PBE predicts that CuGaS₂ (Pmn2₁) has a mean density of states in a window of roughly ±0.4 eV centred on EF of 0.066 states/eV per atom.

PBE+D3 gives Al4PSbAs2 (Cm) a reciprocal of the direction-averaged inverse hole effective mass of 0.243 m_0 and a ΔH_mix relative to Al₄PAs₃ (Cm) and Al₄PSb₃ (Cm) of 20.45 meV per atom.

PBEsol predicts that Cs3KAg4Ti2Te8 (Amm2) has a ΔH_mix relative to Cs₂Ag₂TiTe₄ (P42/mcm) and K₂Ag₂TiTe₄ (P42/mcm) of 1.850 meV per atom.

PBE+D3(BJ) predicts that a nanosheet of TaMoSe₄ (Cm) (1 layer) has a mean distance to the closest neighbouring atom of 2.559 Å, an out-of-plane distance between the outermost atoms of 3.363 Å, a unit-cell edge length a of 3.367 Å and a b lattice parameter of 5.841 Å.

HSE06 gives WMoS₃Se (P3m1) a calculated maximum gap around the Fermi energy of 1.231 eV and a calculated HOMO-LUMO energy gap ΔEHL of 1.231 eV.

r²SCAN+rVV10 gives Pd₃Cu₃In₂ (Pmm2) (remark: doubtful: it includes the strain energy of another functional's geometry) a formation energy of -0.31 eV/atom.

PET-MAD-S 1.6 (machine-learned potential) predicts that the (112̄0) face of PbSb2O6-type CaSb₂O₆ (7.9 Å film) has a specific surface energy of 1.50 J m⁻².

PBE+D3(BJ) gives the (0001) surface of α-quartz GeO2 (P3121) (5.8 Å film) a calculated band gap Eg of 2.04 eV. Measurements on bulk GeO2 (hexagonal, quartz type, P3121) find a band gap of 6.6 eV.

PBE predicts that the (11-20) surface of BaCaF4 (R-3m) (8.4 Å film) has a specific surface energy of 0.32 J m⁻².

PBE predicts that gamma-Ge₃N₄ has a unit-cell edge length a of 8.314 Å. In experiments on Ge3N4 (Fd-3m), a = 8.213 Å (γ, spinel).

PBEsol gives Y substituting for Ba in cubic BaCl2 (Fm-3m) (1 in 8) a cell spin magnetic moment of 0.926 Bohr magnetons and a maximum local spin moment of 0.417 Bohr magnetons.

PBEsol gives the (100) face of RuSe₂ (Pnnm) (7.4 Å film) (remark: doubtful: it includes the strain energy of another functional's geometry) a specific surface energy of 1.78 J m⁻².

PET-OMAD-S (machine-learned potential) gives Ru₃Ir (Pm3̄m) a Hill shear modulus of 234.6 GPa, a modulus of elasticity (Hill average) of 568.9 GPa, a mixing energy relative to Ir and Ru in the Fm3̄m structure of -47.81 meV per atom, a polycrystalline Poisson's ratio ν (Hill average) of 0.212, a polycrystalline longitudinal sound velocity of 6.499 km s⁻¹ and an isotropic aggregate VS of 3.927 km s⁻¹.

MACE-MPA-0 (machine-learned potential) gives Mg₂CdZn₂O₅ (R3m) a bulk modulus B0 of 106 GPa.

LDA gives the (0001) face of ScSn₃ (P6₃/mmc) (5.6 Å film) (remark: doubtful) a mean density of states in a window of roughly ±0.2 eV centred on EF of 0.548 states/eV per atom.

PBEsol predicts that PbHfS₃ (Pnma) has a calculated direct band gap of 1.375 eV.

PBEsol gives the (100) face of ZrTiO₄ (Pmn2₁) (7.8 Å film) an ionization potential of 7.38 eV.

PET-MAD-S 1.6 (machine-learned potential) predicts that Pb₅S₃Se₂ (Immm) has an average volume per atom of 27.9 Å³ per atom.

HSE06@PBE gives the (001) face of trirutile MgTa₂O₆ (18.4 Å film) an ionization potential of 8.74 eV.

PBEsol gives Pt₃Ni₃Ge₂Si (Pm) a formation energy of -0.46 eV/atom.

mBJ gives a neutral aluminum vacancy defect (4-fold site) in θ-Al₂O₃ (C2/m) (30-atom cell) a calculated maximum gap around the Fermi energy of 2.730 eV and a calculated HOMO-LUMO energy gap ΔEHL of 2.687 eV. In experiments on undoped Al2O3 (θ, C2/m), the band gap is 7.4 eV.

r2SCAN predicts that Zn substituting for Si (next to 1 Co, 3 Ni and 3 Pt) in CoPt2NiSi2 (R3m) (12.5% Zn) has a mean density of states in a window of roughly ±0.4 eV centred on EF of 0.555 states/eV per atom.

PBEsol predicts that the (112̄0) face of BaPbSSe (R3m) (9.0 Å film) has an ionization potential of 4.17 eV.

PBE predicts that a substitutional indium impurity at the nickel site in rock-salt NiO (1 in 16) (remark: not the ground state; doubtful) has a mean density of states in a window of roughly ±0.4 eV centred on EF of 0.454 states/eV per atom, a near-EF spin polarization of -30.82 % and a cell spin magnetic moment of 28.43 Bohr magnetons.

LDA gives a nanosheet of Sn₃S₂Se₄ (Cm) (2 layers) (remark: doubtful) an ionization potential of 5.98 eV.

vdW-DF-C09 gives a substitutional antimony impurity at the tungsten site in NbWSe₂Te₂ (P6̄m2) (1 in 4) (remark: doubtful: it includes the strain energy of another functional's geometry) an energy of substitution of 2.65 eV.

PBEsol gives the (101̄0) face of KAlMo₂O₈ (P3̄m1) (9.7 Å film) an ionization potential of 6.36 eV.

SevenNet-0 (machine-learned potential) predicts that HfTi₄N₅ (Immm) has an average volume per atom of 10.1 Å³ per atom.

PBE gives the (010) face of BeCd₂SSe₂ (Imm2) (12.3 Å film) a specific surface energy of 0.31 J m⁻².

PET-MAD-S 1.6 (machine-learned potential) predicts that the (112̄0) face of MgZnO₂ (P3m1) (9.9 Å film) has a specific surface energy of 1.35 J m⁻².

PBE gives the (100) face of PdPb₂Sn₂ (P2/c) (12.0 Å film) a mean distance to the closest neighbouring atom of 2.850 Å, an extent of the slab's atomic coordinates along the surface normal of 9.047 Å and a shortest interatomic distance of 2.784 Å.

PBE+D3(BJ) gives a neutral niobium vacancy defect in NbMoS₄ (Pmma) (24-atom cell) an average outward breathing displacement of the defect's nearest neighbours of 0.035 Å and a largest host-atom relaxation distance of 0.090 Å.